DFT results

Calculations on a defect pair of Al at the Si position and a Cu interstitial defect (Al(Si)–Cu(i)) in quartz (SiO2) in P3_221, No. 154 (charge +1, spin 1/2, about C1 symmetry, nucleus: Cu with 3 O at 1.86 to 1.99 Å, part of the defect and with the most spin) with DD-PBE0 on HSE06 geometries yield a net spin within the atom's Voronoi cell of 0.840 electrons. With rev-vdW-DF2//r2SCAN+rVV10, we obtain for a neutral O atom on N's site in clean GaN(0001) with a 2×2 Ga-adatom reconstruction (1.05 nm² slab cell) (remark: r2SCAN+rVV10 missed its lab check; may include the trapping of the dopant's carrier; the polar slab has an unscreened field) an E_seg(6→2), negative = favourable of -1.25 eV and a segregation energy to the 4th atomic layer from the 6th (negative = energetically favored) of -0.23 eV. Calculations on the reaction Mo(CH2CHCH2)Cp(CO)2* + O* → MoCp(CO)2* + CH2CH(CH2)O* on Mo(321) with optB88-vdW//rev-vdW-DF2 (remark: this method puts whole depositions too far uphill) yield a reaction energy E_rxn, non-interacting separate adsorbates of 0.41 eV. Calculations on a top Fe atom (originally bonded to 5 O) on bare alpha-Fe2O3(01-12) (lateral cell area of 1.35 nm²) with r2SCAN+rVV10 yield a Bader partial charge on the iron atom of 1.76 e and a length of the shortest bond between Fe and a surface atom of 1.84 Å.